r2SCAN+rVV10 run on triclinic Mg(H2PO4)2·4H2O [P-1, no. 2] finished: nearest neighbours (H–O) = 0.96 Å, nearest neighbours (P–O) = 1.50 Å, nearest neighbours (Mg–O) = 2.03 Å
HSE06+SOC run on monoclinic Bi4GeS7 [Cm, no. 8] finished: undoped Seebeck coefficient (best conducting, 300 K) = -562 μV/K, undoped Seebeck coefficient (best conducting, 600 K) = -319 μV/K, undoped Seebeck coefficient (best conducting, 900 K) = -244 μV/K, undoped Seebeck coefficient (second, 300 K) = -416 μV/K, undoped Seebeck coefficient (second, 600 K) = -239 μV/K, undoped Seebeck coefficient (second, 900 K) = -182 μV/K
r²SCAN run on monoclinic Ag2In2SiS6 [Cc, no. 9] (remark: signs depend on the cell's orientation) finished: piezoelectric stress coefficient (e31) = 0.01 C/m², piezoelectric stress coefficient (e32) = 0.06 C/m², piezoelectric stress coefficient (e33) = -0.34 C/m², piezoelectric stress coefficient (e35) = -0.14 C/m²
r2SCAN+U run on orthorhombic MnSe2O5 [Pbcn, no. 60] finished: rms displacement at 298 K (O, a) = 0.123 Å, rms displacement at 298 K (O, b) = 0.109 Å, rms displacement at 298 K (O, c) = 0.135 Å